Relaxed structures from a DFT study of N2H4 adsorbed on Ru(10-15) precovered with 1.2 dmbd per nm²

They can include metastable forms and reference structures, such as a clean host or a free molecule. Learned potentials proposed many of the starting structures, and made any amorphous part.

A slab (C12H24N2Ru100), relaxed in rev-vdW-DF2 with the first 50 atoms held:
138
Lattice="14.2115 0 0 -6.4626 11.9131 0 0 0 25" pbc="T T F"
Ru 7.378 0.919 6
Ru 6.086 3.301 6
Ru 4.793 5.684 6
Ru 3.501 8.067 6
Ru 2.208 10.449 6
Ru 0.273 0.148 6.134
Ru -1.02 2.53 6.134
Ru -2.312 4.913 6.134
Ru -3.605 7.296 6.134
Ru -4.897 9.678 6.134
Ru 4.793 1.058 6.803
Ru 3.501 3.441 6.803
Ru 2.208 5.824 6.803
Ru 0.916 8.206 6.803
Ru -0.377 10.589 6.803
Ru 11.899 0.287 6.937
Ru 10.607 2.67 6.937
Ru 9.314 5.053 6.937
Ru 8.022 7.435 6.937
Ru 6.729 9.818 6.937
Ru 2.208 1.198 7.607
Ru 0.916 3.581 7.607
Ru -0.377 5.963 7.607
Ru -1.669 8.346 7.607
Ru -2.962 10.729 7.607
Ru 9.314 0.427 7.741
Ru 8.022 2.81 7.741
Ru 6.729 5.192 7.741
Ru 5.437 7.575 7.741
Ru 4.144 9.957 7.741
Ru -0.377 1.338 8.411
Ru -1.669 3.72 8.411
Ru -2.962 6.103 8.411
Ru -4.254 8.485 8.411
Ru -5.547 10.868 8.411
Ru 6.729 0.567 8.544
Ru 5.437 2.949 8.544
Ru 4.144 5.332 8.544
Ru 2.852 7.714 8.544
Ru 1.559 10.097 8.544
Ru 11.25 1.477 9.214
Ru 9.957 3.86 9.214
Ru 8.665 6.242 9.214
Ru 7.372 8.625 9.214
Ru 6.08 11.008 9.214
Ru 4.144 0.706 9.348
Ru 2.852 3.089 9.348
Ru 1.559 5.471 9.348
Ru 0.267 7.854 9.348
Ru -1.026 10.237 9.348
Ru 8.674 1.617 10.009
Ru 7.383 4.001 10.018
Ru 6.085 6.382 10.024
Ru 4.788 8.766 10.021
Ru 3.501 11.153 10.015
Ru 1.57 0.854 10.117
Ru 0.274 3.227 10.116
Ru -1.025 5.612 10.114
Ru -2.315 7.997 10.12
Ru -3.601 10.377 10.12
Ru 6.079 1.761 10.792
Ru 4.795 4.139 10.763
Ru 3.497 6.515 10.78
Ru 2.197 8.903 10.793
Ru 0.91 11.289 10.793
Ru 13.183 0.983 10.947
Ru 10.599 5.749 10.934
Ru 8.006 10.517 10.942
Ru 11.883 3.36 10.952
Ru 9.301 8.135 10.957
Ru 2.187 4.269 11.621
Ru 0.881 6.654 11.611
Ru 10.589 1.117 11.729
Ru 3.477 1.906 11.657
Ru 9.292 3.507 11.717
Ru 8 5.886 11.722
Ru 6.703 8.255 11.712
Ru -0.397 9.03 11.652
Ru 5.408 10.645 11.729
Ru -1.7 11.413 11.661
Ru 0.873 2.019 12.343
Ru -0.379 4.418 12.32
Ru -1.702 6.791 12.329
Ru -3.011 9.161 12.35
Ru -4.29 11.557 12.338
Ru 7.974 1.235 12.471
Ru 6.68 3.617 12.475
Ru 5.396 6.002 12.47
Ru 4.115 8.402 12.47
Ru 2.804 10.759 12.479
Ru 12.595 2.232 13.129
Ru 8.701 9.382 13.123
Ru 7.424 11.74 13.116
Ru 5.5 1.421 13.229
Ru 11.319 4.572 13.15
Ru 10.015 6.971 13.158
Ru 0.314 10.962 13.227
Ru 4.161 3.789 13.298
Ru 2.854 6.179 13.295
Ru 1.591 8.601 13.266
H 6.485 8.927 14.295
N 7.277 9.374 14.809
H 8.483 4.035 14.853
N 6.898 10.77 15.014
H 9.401 2.543 15.074
C 11.865 3.545 15.072
C 10.633 4.317 15.149
H 0.989 4.683 15.079
C 2.091 7.157 15.141
H 8.533 6.106 15.243
C 9.514 6.593 15.206
H 11.731 2.46 15.273
H 1.852 3.165 15.328
C 3.168 4.888 15.332
C 10.704 5.774 15.253
H 5.905 10.848 15.276
C 9.331 3.592 15.396
C 4.333 4.03 15.43
H -1.331 6.032 15.421
C 3.28 6.343 15.369
H 5.45 6.573 15.392
H 1.106 6.756 15.399
H 2.207 8.221 15.444
H -1.429 3.944 15.509
C 1.83 4.225 15.619
H 4.525 8.078 15.59
H 5.293 4.471 15.71
H -2.274 7.51 15.657
H 7.423 8.881 15.703
C -2.266 6.427 15.84
H 9.568 7.536 15.765
H 7.49 11.16 15.755
H 4.164 3.05 15.891
C 4.548 7.008 15.851
H 9.098 3.614 16.478
H 1.624 4.287 16.705
H -2.25 6.257 16.934
H 4.635 6.912 16.95

A slab (C12H24N2Ru100), relaxed in rev-vdW-DF2 with the first 50 atoms held:
138
Lattice="14.2115 0 0 -6.4626 11.9131 0 0 0 25" pbc="T T F"
Ru 7.378 0.919 6
Ru 6.086 3.301 6
Ru 4.793 5.684 6
Ru 3.501 8.067 6
Ru 2.208 10.449 6
Ru 0.273 0.148 6.134
Ru -1.02 2.53 6.134
Ru -2.312 4.913 6.134
Ru -3.605 7.296 6.134
Ru -4.897 9.678 6.134
Ru 4.793 1.058 6.803
Ru 3.501 3.441 6.803
Ru 2.208 5.824 6.803
Ru 0.916 8.206 6.803
Ru -0.377 10.589 6.803
Ru 11.899 0.287 6.937
Ru 10.607 2.67 6.937
Ru 9.314 5.053 6.937
Ru 8.022 7.435 6.937
Ru 6.729 9.818 6.937
Ru 2.208 1.198 7.607
Ru 0.916 3.581 7.607
Ru -0.377 5.963 7.607
Ru -1.669 8.346 7.607
Ru -2.962 10.729 7.607
Ru 9.314 0.427 7.741
Ru 8.022 2.81 7.741
Ru 6.729 5.192 7.741
Ru 5.437 7.575 7.741
Ru 4.144 9.957 7.741
Ru -0.377 1.338 8.411
Ru -1.669 3.72 8.411
Ru -2.962 6.103 8.411
Ru -4.254 8.485 8.411
Ru -5.547 10.868 8.411
Ru 6.729 0.567 8.544
Ru 5.437 2.949 8.544
Ru 4.144 5.332 8.544
Ru 2.852 7.714 8.544
Ru 1.559 10.097 8.544
Ru 11.25 1.477 9.214
Ru 9.957 3.86 9.214
Ru 8.665 6.242 9.214
Ru 7.372 8.625 9.214
Ru 6.08 11.008 9.214
Ru 4.144 0.706 9.348
Ru 2.852 3.089 9.348
Ru 1.559 5.471 9.348
Ru 0.267 7.854 9.348
Ru -1.026 10.237 9.348
Ru 8.676 1.613 10.018
Ru 7.377 4.003 10.024
Ru 6.084 6.383 10.02
Ru 4.79 8.769 10.015
Ru 3.503 11.152 10.013
Ru 1.565 0.846 10.113
Ru 0.268 3.226 10.12
Ru -1.02 5.609 10.117
Ru -2.308 7.999 10.122
Ru -3.596 10.377 10.117
Ru 6.084 1.755 10.767
Ru 4.789 4.132 10.776
Ru 3.492 6.518 10.796
Ru 2.204 8.906 10.795
Ru 0.914 11.295 10.792
Ru 11.876 3.368 10.926
Ru 10.585 5.759 10.941
Ru 8.014 10.506 10.942
Ru 13.181 0.983 10.955
Ru 9.295 8.139 10.955
Ru 3.472 1.885 11.625
Ru 2.163 4.273 11.618
Ru 10.592 1.124 11.724
Ru 9.281 3.493 11.707
Ru 7.992 5.875 11.728
Ru 0.899 6.65 11.653
Ru 6.706 8.252 11.713
Ru -0.402 9.033 11.659
Ru 5.42 10.652 11.721
Ru -1.69 11.433 11.655
Ru 0.877 2.019 12.335
Ru -0.406 4.391 12.33
Ru -1.683 6.805 12.321
Ru -3.009 9.159 12.35
Ru -4.283 11.552 12.331
Ru 7.976 1.231 12.477
Ru 6.685 3.615 12.467
Ru 5.405 6.022 12.463
Ru 4.096 8.379 12.486
Ru 2.81 10.767 12.477
Ru 11.27 4.597 13.146
Ru 10.031 6.966 13.13
Ru 8.715 9.368 13.131
Ru 7.445 11.715 13.113
Ru 12.603 2.22 13.156
Ru 1.613 8.584 13.232
Ru 0.33 10.951 13.227
Ru 5.451 1.406 13.295
Ru 4.143 3.795 13.287
Ru 2.88 6.218 13.27
H 6.485 8.861 14.313
H 9.206 3.151 14.842
N 7.267 9.354 14.802
C 10.404 5.55 15.004
N 6.838 10.743 14.974
H 9.991 1.592 15.073
H 2.311 2.34 15.118
C 3.429 4.812 15.14
C 11.382 3.249 15.181
C 11.561 4.692 15.246
H 9.405 5.17 15.237
H 5.824 10.787 15.157
C 12.496 2.329 15.3
C 4.499 2.542 15.335
C 4.622 3.996 15.345
H 6.796 4.202 15.299
H 10.558 6.603 15.333
H 3.178 0.826 15.377
C 5.661 1.678 15.419
C 10.007 2.643 15.398
H 2.451 4.415 15.432
H -0.473 4.814 15.352
H 3.557 5.878 15.429
H 5.907 5.723 15.459
H -1.309 6.368 15.475
H 12.232 1.352 15.724
C 3.162 1.891 15.651
H 6.626 2.118 15.682
H -0.759 2.71 15.675
H 7.434 8.897 15.71
C 5.91 4.665 15.763
C -1.369 5.307 15.759
H 7.354 11.148 15.761
H 5.494 0.704 15.895
H 9.762 2.682 16.477
H 2.973 1.971 16.739
H 6.031 4.611 16.861
H -1.329 5.239 16.863

A slab (C12H24N2Ru100), relaxed in rev-vdW-DF2 with the first 50 atoms held:
138
Lattice="14.2115 0 0 -6.4626 11.9131 0 0 0 25" pbc="T T F"
Ru 7.378 0.919 6
Ru 6.086 3.301 6
Ru 4.793 5.684 6
Ru 3.501 8.067 6
Ru 2.208 10.449 6
Ru 0.273 0.148 6.134
Ru -1.02 2.53 6.134
Ru -2.312 4.913 6.134
Ru -3.605 7.296 6.134
Ru -4.897 9.678 6.134
Ru 4.793 1.058 6.803
Ru 3.501 3.441 6.803
Ru 2.208 5.824 6.803
Ru 0.916 8.206 6.803
Ru -0.377 10.589 6.803
Ru 11.899 0.287 6.937
Ru 10.607 2.67 6.937
Ru 9.314 5.053 6.937
Ru 8.022 7.435 6.937
Ru 6.729 9.818 6.937
Ru 2.208 1.198 7.607
Ru 0.916 3.581 7.607
Ru -0.377 5.963 7.607
Ru -1.669 8.346 7.607
Ru -2.962 10.729 7.607
Ru 9.314 0.427 7.741
Ru 8.022 2.81 7.741
Ru 6.729 5.192 7.741
Ru 5.437 7.575 7.741
Ru 4.144 9.957 7.741
Ru -0.377 1.338 8.411
Ru -1.669 3.72 8.411
Ru -2.962 6.103 8.411
Ru -4.254 8.485 8.411
Ru -5.547 10.868 8.411
Ru 6.729 0.567 8.544
Ru 5.437 2.949 8.544
Ru 4.144 5.332 8.544
Ru 2.852 7.714 8.544
Ru 1.559 10.097 8.544
Ru 11.25 1.477 9.214
Ru 9.957 3.86 9.214
Ru 8.665 6.242 9.214
Ru 7.372 8.625 9.214
Ru 6.08 11.008 9.214
Ru 4.144 0.706 9.348
Ru 2.852 3.089 9.348
Ru 1.559 5.471 9.348
Ru 0.267 7.854 9.348
Ru -1.026 10.237 9.348
Ru 8.673 1.618 10.012
Ru 7.378 4.003 10.019
Ru 6.083 6.382 10.024
Ru 4.787 8.771 10.02
Ru 3.501 11.156 10.013
Ru 1.562 0.849 10.111
Ru 0.274 3.228 10.115
Ru -1.018 5.617 10.118
Ru -2.312 7.997 10.122
Ru -3.602 10.374 10.119
Ru 6.073 1.756 10.795
Ru 4.785 4.145 10.777
Ru 3.498 6.527 10.765
Ru 2.205 8.905 10.789
Ru 0.909 11.292 10.793
Ru 13.182 0.978 10.948
Ru 10.599 5.75 10.936
Ru 8.005 10.515 10.942
Ru 11.887 3.359 10.95
Ru 9.299 8.136 10.959
Ru 3.467 1.874 11.619
Ru 2.19 4.269 11.619
Ru 0.914 6.644 11.648
Ru 10.587 1.121 11.73
Ru 9.29 3.508 11.716
Ru 7.998 5.882 11.723
Ru 6.708 8.254 11.708
Ru -0.404 9.031 11.659
Ru 5.408 10.646 11.728
Ru -1.697 11.418 11.656
Ru 0.875 2.014 12.337
Ru -0.371 4.417 12.321
Ru -1.7 6.794 12.33
Ru -4.292 11.556 12.336
Ru -3.011 9.158 12.351
Ru 7.961 1.246 12.475
Ru 6.694 3.634 12.463
Ru 5.38 6.026 12.472
Ru 4.091 8.399 12.486
Ru 2.801 10.776 12.476
Ru 12.599 2.228 13.128
Ru 11.34 4.574 13.146
Ru 8.693 9.378 13.126
Ru 7.424 11.733 13.117
Ru 10.018 6.965 13.159
Ru 1.608 8.6 13.227
Ru 0.314 10.965 13.228
Ru 5.49 1.407 13.266
Ru 4.151 3.788 13.293
Ru 2.853 6.185 13.299
H 6.461 8.872 14.289
H 8.593 3.918 14.813
N 7.245 9.351 14.792
N 6.825 10.74 14.978
H 9.567 2.486 15.142
C 4.544 2.621 15.146
H 1.854 3.018 15.072
C 11.967 3.603 15.063
C 10.706 4.321 15.157
H 8.534 6.022 15.211
C 9.494 6.549 15.197
H 5.813 10.791 15.168
H 11.89 2.513 15.281
H 1.049 4.574 15.293
C 3.204 4.747 15.328
C 10.716 5.781 15.254
H 3.671 2.005 15.382
C 9.437 3.544 15.411
C 4.491 4.06 15.375
H 5.864 5.756 15.36
H -1.33 6.148 15.412
C 3.111 6.189 15.434
H 5.499 2.148 15.458
H -1.334 4.046 15.469
C 1.922 3.979 15.601
H 6.622 4.179 15.649
H 3.999 6.754 15.728
H -2.346 7.569 15.679
H 7.401 8.879 15.695
C -2.283 6.484 15.843
H 9.499 7.49 15.762
H 7.351 11.137 15.762
C 5.726 4.781 15.856
H 2.19 6.575 15.887
H 9.165 3.611 16.481
H 1.846 3.784 16.688
H 5.668 4.953 16.947
H -2.251 6.297 16.933
